{"formula": "melt-quenched amorphous Zr₀.₄₆Sc₀.₂₂Hf₀.₁₈Al₀.₁₄O₁.₈₂", "xc": "r2SCAN+rVV10", "remark": "a learned potential made the glass; this method failed its lab check; its conductivities tend to be low", "Allen–Feldman thermal conductivity κAF at 300 K [W m-1 K-1]": 0.986, "thermal diffusivity α at 300 K [mm²/s]": 0.391}
{"formula": "melt-quenched amorphous Ge₀.₀₅Sb₀.₁₇Te₀.₃₂Se₀.₄₆", "xc": "r2SCAN+rVV10", "remark": "a learned potential made the glass; this method failed its lab check; its conductivities tend to be low", "Allen–Feldman thermal conductivity κAF at 300 K [W m-1 K-1]": 0.143, "thermal diffusivity α at 300 K [mm²/s]": 0.116}
{"formula": "melt-quenched amorphous Zr₀.₅₄Ta₀.₂₇Hf₀.₁₉O₂.₁₃₅", "xc": "r2SCAN+rVV10", "remark": "a learned potential made the glass; this method failed its lab check; its conductivities tend to be low", "Allen–Feldman thermal conductivity κAF at 300 K [W m-1 K-1]": 0.904, "thermal diffusivity α at 300 K [mm²/s]": 0.362}
{"formula": "melt-quenched amorphous silicon lanthanum aluminum oxynitride (La/(Si+La+Al) = 0.19, Al/(Si+La+Al) = 0.14, N/(N+O) = 0.3)", "xc": "r2SCAN+rVV10", "remark": "a learned potential made the glass; this method failed its lab check; its conductivities tend to be low", "Allen–Feldman thermal conductivity κAF at 300 K [W m-1 K-1]": 0.861, "thermal diffusivity α at 300 K [mm²/s]": 0.426}
{"formula": "melt-quenched amorphous Si–Te–S (25 at.% Si, 50 at.% Te and 25 at.% S)", "xc": "r2SCAN+rVV10", "remark": "a learned potential made the glass; this method failed its lab check; its conductivities tend to be low", "Allen–Feldman thermal conductivity κAF at 300 K [W m-1 K-1]": 0.118, "thermal diffusivity α at 300 K [mm²/s]": 0.107}
{"formula": "melt-quenched amorphous Zn₀.₄₁In₀.₃₈Sn₀.₂₁Ox", "xc": "r2SCAN+rVV10", "remark": "a learned potential made the glass; this method failed its lab check; its conductivities tend to be low", "Allen–Feldman thermal conductivity κAF at 300 K [W m-1 K-1]": 0.806, "thermal diffusivity α at 300 K [mm²/s]": 0.309}
{"formula": "an amorphous solid of 62.5% Si3N4, 37.5% AlN by moles", "xc": "r2SCAN+rVV10", "remark": "a learned potential made the glass; this method failed its lab check; its conductivities tend to be low", "Allen–Feldman thermal conductivity κAF at 300 K [W m-1 K-1]": 1.49, "thermal diffusivity α at 300 K [mm²/s]": 0.708}
{"formula": "melt-quenched amorphous Si–C (79 at.% Si and 21 at.% C, 2.414 g/cm3)", "xc": "r2SCAN+rVV10", "remark": "a learned potential made the glass; this method failed its lab check; its conductivities tend to be low", "Allen–Feldman thermal conductivity κAF at 300 K [W m-1 K-1]": 0.746, "thermal diffusivity α at 300 K [mm²/s]": 0.418}
{"formula": "amorphous C45N23Si17H15 at 3.127 g/cm³", "xc": "r2SCAN+rVV10", "remark": "a learned potential made the glass; the glass is under strong stress; the alloy has partly unmixed; this method failed its lab check; its conductivities tend to be low", "Allen–Feldman thermal conductivity κAF at 300 K [W m-1 K-1]": 1.49, "thermal diffusivity α at 300 K [mm²/s]": 0.689}
{"formula": "melt-quenched amorphous aluminum silicon oxynitride (Si/(Al+Si) = 0.5, N/(N+O) = 0.19)", "xc": "r2SCAN+rVV10", "remark": "a learned potential made the glass; this method failed its lab check; its conductivities tend to be low", "Allen–Feldman thermal conductivity κAF at 300 K [W m-1 K-1]": 1.15, "thermal diffusivity α at 300 K [mm²/s]": 0.538}
{"formula": "amorphous Y66Zr18Si9Hf7 oxide", "xc": "r2SCAN+rVV10", "remark": "a learned potential made the glass; this method failed its lab check; its conductivities tend to be low", "Allen–Feldman thermal conductivity κAF at 300 K [W m-1 K-1]": 0.865, "thermal diffusivity α at 300 K [mm²/s]": 0.371}
{"formula": "amorphous Si41Ca25B19Al15 oxide", "xc": "r2SCAN+rVV10", "remark": "a learned potential made the glass; this method failed its lab check; its conductivities tend to be low", "Allen–Feldman thermal conductivity κAF at 300 K [W m-1 K-1]": 0.806, "thermal diffusivity α at 300 K [mm²/s]": 0.413}
{"formula": "melt-quenched amorphous La₀.₄₆Hf₀.₃₁Al₀.₂₃O₁.₆₅₅", "xc": "r2SCAN+rVV10", "remark": "a learned potential made the glass; this method failed its lab check; its conductivities tend to be low", "Allen–Feldman thermal conductivity κAF at 300 K [W m-1 K-1]": 0.743, "thermal diffusivity α at 300 K [mm²/s]": 0.333}
{"formula": "melt-quenched amorphous aluminum silicon hafnium lanthanum oxynitride (Si/(Al+Si+Hf+La) = 0.14, Hf/(Al+Si+Hf+La) = 0.09, La/(Al+Si+Hf+La) = 0.07, N/(N+O) = 0.16)", "xc": "r2SCAN+rVV10", "remark": "a learned potential made the glass; this method failed its lab check; its conductivities tend to be low", "Allen–Feldman thermal conductivity κAF at 300 K [W m-1 K-1]": 1.10, "thermal diffusivity α at 300 K [mm²/s]": 0.474}
{"formula": "amorphous Zn54Mg27Al19 oxide", "xc": "r2SCAN+rVV10", "remark": "a learned potential made the glass; this method failed its lab check; its conductivities tend to be low", "Allen–Feldman thermal conductivity κAF at 300 K [W m-1 K-1]": 0.893, "thermal diffusivity α at 300 K [mm²/s]": 0.338}
{"formula": "melt-quenched amorphous Ga₀.₀₈Se₀.₆₂S₀.₃", "xc": "r2SCAN+rVV10", "remark": "a learned potential made the glass; this method failed its lab check; its conductivities tend to be low", "Allen–Feldman thermal conductivity κAF at 300 K [W m-1 K-1]": 0.139, "thermal diffusivity α at 300 K [mm²/s]": 0.104}
{"formula": "melt-quenched amorphous Ge₀.₂₃As₀.₄₂Te₀.₃₅", "xc": "r2SCAN+rVV10", "remark": "a learned potential made the glass; this method failed its lab check; its conductivities tend to be low", "Allen–Feldman thermal conductivity κAF at 300 K [W m-1 K-1]": 0.146, "thermal diffusivity α at 300 K [mm²/s]": 0.110}
{"formula": "melt-quenched amorphous hafnium scandium silicon aluminum oxynitride (Sc/(Hf+Sc+Si+Al) = 0.23, Si/(Hf+Sc+Si+Al) = 0.14, Al/(Hf+Sc+Si+Al) = 0.05, N/(N+O) = 0.5)", "xc": "r2SCAN+rVV10", "remark": "a learned potential made the glass; this method failed its lab check; its conductivities tend to be low", "Allen–Feldman thermal conductivity κAF at 300 K [W m-1 K-1]": 0.764, "thermal diffusivity α at 300 K [mm²/s]": 0.317}
{"formula": "melt-quenched amorphous Si-H (29 at.% H, balance Si, 2.056 g/cm3)", "xc": "r2SCAN+rVV10", "remark": "a learned potential made the glass; this method failed its lab check; its conductivities tend to be low", "Allen–Feldman thermal conductivity κAF at 300 K [W m-1 K-1]": 0.549, "thermal diffusivity α at 300 K [mm²/s]": 0.322}
{"formula": "amorphous As6Se94", "xc": "r2SCAN+rVV10", "remark": "a learned potential made the glass; this method failed its lab check; its conductivities tend to be low", "Allen–Feldman thermal conductivity κAF at 300 K [W m-1 K-1]": 0.136, "thermal diffusivity α at 300 K [mm²/s]": 0.107}
{"formula": "melt-quenched amorphous Ge₀.₂₉As₀.₂₂Te₀.₄₉", "xc": "r2SCAN+rVV10", "remark": "a learned potential made the glass; this method failed its lab check; its conductivities tend to be low", "Allen–Feldman thermal conductivity κAF at 300 K [W m-1 K-1]": 0.142, "thermal diffusivity α at 300 K [mm²/s]": 0.111}
{"formula": "melt-quenched amorphous Ge₀.₄₈Te₀.₅₂", "xc": "r2SCAN+rVV10", "remark": "a learned potential made the glass; this method failed its lab check; its conductivities tend to be low", "Allen–Feldman thermal conductivity κAF at 300 K [W m-1 K-1]": 0.177, "thermal diffusivity α at 300 K [mm²/s]": 0.133}
{"formula": "melt-quenched amorphous silicon strontium oxynitride (Sr/(Si+Sr) = 0.06, N/(N+O) = 0.67)", "xc": "r2SCAN+rVV10", "remark": "a learned potential made the glass; this method failed its lab check; its conductivities tend to be low", "Allen–Feldman thermal conductivity κAF at 300 K [W m-1 K-1]": 1.10, "thermal diffusivity α at 300 K [mm²/s]": 0.569}
{"formula": "amorphous (Al2O3)0.64(P2O5)0.25(B2O3)0.11", "xc": "r2SCAN+rVV10", "remark": "a learned potential made the glass; this method failed its lab check; its conductivities tend to be low", "Allen–Feldman thermal conductivity κAF at 300 K [W m-1 K-1]": 1.00, "thermal diffusivity α at 300 K [mm²/s]": 0.465}
{"formula": "melt-quenched amorphous As₀.₀₈Se₀.₉₂", "xc": "r2SCAN+rVV10", "remark": "a learned potential made the glass; this method failed its lab check; its conductivities tend to be low", "Allen–Feldman thermal conductivity κAF at 300 K [W m-1 K-1]": 0.129, "thermal diffusivity α at 300 K [mm²/s]": 0.101}
{"formula": "amorphous Al48Li35Si17 oxide", "xc": "r2SCAN+rVV10", "remark": "a learned potential made the glass; this method failed its lab check; its conductivities tend to be low", "Allen–Feldman thermal conductivity κAF at 300 K [W m-1 K-1]": 1.27, "thermal diffusivity α at 300 K [mm²/s]": 0.534}
{"formula": "amorphous Si51Mg49 oxide", "xc": "r2SCAN+rVV10", "remark": "a learned potential made the glass; this method failed its lab check; its conductivities tend to be low", "Allen–Feldman thermal conductivity κAF at 300 K [W m-1 K-1]": 1.07, "thermal diffusivity α at 300 K [mm²/s]": 0.481}
{"formula": "melt-quenched amorphous silicon oxynitride (N/(N+O) = 0.16)", "xc": "r2SCAN+rVV10", "remark": "a learned potential made the glass; the cells have voids; this method failed its lab check; its conductivities tend to be low", "Allen–Feldman thermal conductivity κAF at 300 K [W m-1 K-1]": 0.993, "thermal diffusivity α at 300 K [mm²/s]": 0.572}
{"formula": "melt-quenched amorphous Zn₀.₅₆Ge₀.₃W₀.₁₄O₁.₅₈", "xc": "r2SCAN+rVV10", "remark": "a learned potential made the glass; this method failed its lab check; its conductivities tend to be low", "Allen–Feldman thermal conductivity κAF at 300 K [W m-1 K-1]": 0.631, "thermal diffusivity α at 300 K [mm²/s]": 0.262}
{"formula": "melt-quenched amorphous Si₀.₆₇Zr₀.₁₈Al₀.₁₅O₁.₉₂₅", "xc": "r2SCAN+rVV10", "remark": "a learned potential made the glass; this method failed its lab check; its conductivities tend to be low", "Allen–Feldman thermal conductivity κAF at 300 K [W m-1 K-1]": 0.801, "thermal diffusivity α at 300 K [mm²/s]": 0.441}
{"formula": "melt-quenched amorphous Nb₀.₆₁La₀.₁₇Ti₀.₁₂Si₀.₁O₂.₂₂", "xc": "r2SCAN+rVV10", "remark": "a learned potential made the glass; this method failed its lab check; its conductivities tend to be low", "Allen–Feldman thermal conductivity κAF at 300 K [W m-1 K-1]": 0.757, "thermal diffusivity α at 300 K [mm²/s]": 0.346}
{"formula": "melt-quenched amorphous Hf₀.₆₂Zr₀.₃₃La₀.₀₅O₁.₉₇₅", "xc": "r2SCAN+rVV10", "remark": "a learned potential made the glass; this method failed its lab check; its conductivities tend to be low", "Allen–Feldman thermal conductivity κAF at 300 K [W m-1 K-1]": 0.891, "thermal diffusivity α at 300 K [mm²/s]": 0.351}